Task: estimate the HSE06 on r2SCAN geometries result for a Ga atom (bonded to 4 O; 3.52 Å from the defect) at an O vacancy holding one H (charge -1; as H on metal; the missing O was bonded to 3 In and 1 Zn; nearest metals Zn at 1.6 Å, In at 1.9 Å, In at 2.4 Å, In at 2.4 Å and Ga at 3.5 Å) in amorphous form of InGaZnO₄ (remark: such values missed their lab check; a learned potential made the glass; metals trap two of the electrons, and in HSE06 such forms are almost never as stable as charge +1).
Answer: ⁷¹Ga quadrupolar coupling constant C_Q 13.6 MHz

Q: What does r2SCAN give for a Ga atom (bonded to 5 O; 3.84 Å from the defect) at an O vacancy holding two H (charge 0; as two H on metals; the missing O was bonded to 2 In, 1 Ga and 1 Zn; nearest metals Ga at 2.0 Å, In at 2.4 Å, Zn at 2.4 Å, In at 2.5 Å and In at 3.2 Å) in amorphous In-Ga-Zn oxide (In:Ga:Zn = 4:1:1) (remark: such values missed their lab check; a learned potential made the glass)?
A: The ⁷¹Ga quadrupolar coupling constant C_Q is -16.5 MHz and the η (EFG) is 0.50.

Task: estimate the HSE06 on r2SCAN geometries result for a Ga atom (bonded to 4 O; 2.48 Å from the defect) at an O vacancy holding one H (charge +1; as H on metal; the missing O was bonded to 3 Ga; nearest metals Ga at 2.0 Å, Ga at 2.4 Å, Ga at 2.5 Å, Ga at 3.1 Å and Zn at 3.5 Å) in amorphous ternary oxide containing gallium and zinc in a mole ratio of 5 to 1 (remark: such values missed their lab check; a learned potential made the glass).
Answer: ⁷¹Ga quadrupolar coupling constant C_Q -28.0 MHz

Q: What does HSE06 on r2SCAN geometries give for a Ga atom (bonded to 4 O at 1.81 to 1.89 Å) (the higher in coupling of 2 such) in amorphous ternary oxide containing gallium and zinc in a mole ratio of 1 to 1 (defect-free, quenched sample 1) (remark: such values missed their lab check; a learned potential made the glass)?
A: The ⁷¹Ga quadrupolar coupling constant C_Q is 19.7 MHz.

Task: estimate the HSE06 on r2SCAN geometries result for a Ga atom (bonded to 4 O; 3.60 Å from the defect) at an O vacancy (charge 0; the missing O was bonded to 3 Ga; nearest metals Ga at 1.4 Å, Ga at 1.5 Å, Ga at 2.3 Å, Ga at 2.7 Å and Ga at 3.4 Å) in amorphous In-Ga oxide (In:Ga = 1:5) (remark: such values missed their lab check; a learned potential made the glass; includes a lasting rearrangement of the glass).
Answer: ⁷¹Ga quadrupolar coupling constant C_Q -15.7 MHz

Task: estimate the HSE06 on r2SCAN geometries result for a Ga atom (bonded to 4 O; 2.56 Å from the defect) at an O vacancy (charge +2; the missing O was bonded to 1 In, 1 Ga and 2 Zn; nearest metals Zn at 2.1 Å, In at 2.5 Å, Ga at 2.6 Å, Zn at 2.7 Å and Zn at 3.5 Å) in amorphous In-Ga-Zn oxide (In:Ga:Zn = 4:2:3) (remark: such values missed their lab check; a learned potential made the glass; includes a lasting rearrangement of the glass).
Answer: ⁷¹Ga quadrupolar coupling constant C_Q 27.3 MHz

Q: What does LAK on r2SCAN geometries give for a Ga atom (bonded to 4 O; to 5 O without the defect; 2.72 Å from the defect) at interstitial H (charge -1; as a hydroxyl; nearest metals Ga at 2.3 Å, In at 2.6 Å, Ga at 2.7 Å, In at 3.0 Å and Ga at 3.5 Å) in amorphous ternary oxide containing indium and gallium in a mole ratio of 2 to 1 (remark: such values missed their lab check; a learned potential made the glass; it may ionize in a larger cell; metals trap two of the electrons, and in HSE06 such forms are almost never as stable as charge +1; includes a lasting rearrangement of the glass)?
A: The ⁷¹Ga quadrupolar coupling constant C_Q is -14.8 MHz.

Task: estimate the LAK on r2SCAN geometries result for a Ga atom (bonded to 4 O; 3.60 Å from the defect) at an O vacancy holding one H (charge +1; as H on metal; the missing O was bonded to 2 In and 1 Ga; nearest metals Ga at 1.7 Å, In at 2.1 Å, In at 2.8 Å, Ga at 3.1 Å and Ga at 3.2 Å) in amorphous ternary oxide containing indium and gallium in a mole ratio of 1 to 1 (remark: such values missed their lab check; a learned potential made the glass).
Answer: ⁷¹Ga quadrupolar coupling constant C_Q -19.5 MHz

Task: estimate the HSE06 on r2SCAN geometries result for a Ga atom (bonded to 5 O; 3.14 Å from the defect) at an O vacancy (charge 0; the missing O was bonded to 2 In and 1 Ga; nearest metals In at 1.7 Å, In at 2.3 Å, Ga at 2.4 Å, Ga at 3.1 Å and Zn at 3.5 Å) in amorphous InGaZnO_x (In/Ga/Zn molar ratio 3/1/2) (remark: such values missed their lab check; a learned potential made the glass; it may ionize in a larger cell).
Answer: ⁷¹Ga quadrupolar coupling constant C_Q -19.7 MHz

Q: What does r2SCAN give for a Ga atom (bonded to 5 O; 3.91 Å from the defect) at an O vacancy (charge 0; the missing O was bonded to 2 Ga; nearest metals Ga at 1.3 Å, Ga at 1.6 Å, Ga at 3.0 Å, Ga at 3.5 Å and Ga at 3.7 Å) in amorphous form of Ga₂O₃ (remark: such values missed their lab check; a learned potential made the glass; includes a lasting rearrangement of the glass)?
A: The ⁷¹Ga quadrupolar coupling constant C_Q is 14.6 MHz and the η (EFG) is 0.54.

Task: estimate the LAK on r2SCAN geometries result for a Ga atom (bonded to 5 O; 3.75 Å from the defect) at interstitial H (charge -1; as a hydroxyl; nearest metals Zn at 2.6 Å, Zn at 2.6 Å, Zn at 2.6 Å, Zn at 2.7 Å and Zn at 2.7 Å) in amorphous Ga-Zn oxide (Ga:Zn = 2:1) (remark: such values missed their lab check; a learned potential made the glass; metals trap two of the electrons, and in HSE06 such forms are almost never as stable as charge +1; includes a lasting rearrangement of the glass).
Answer: ⁷¹Ga quadrupolar coupling constant C_Q -14.8 MHz

Q: What does LAK on r2SCAN geometries give for a Ga atom (bonded to 5 O; 3.68 Å from the defect) at interstitial H (charge -1; as a hydroxyl; nearest metals Ga at 2.4 Å, Ga at 2.5 Å, In at 2.6 Å, Ga at 2.7 Å and In at 2.9 Å) in amorphous InGaZnO_x (In/Ga/Zn molar ratio 1/4/1) (remark: such values missed their lab check; a learned potential made the glass; metals trap two of the electrons, and in HSE06 such forms are almost never as stable as charge +1; includes a lasting rearrangement of the glass)?
A: The ⁷¹Ga quadrupolar coupling constant C_Q is 11.6 MHz.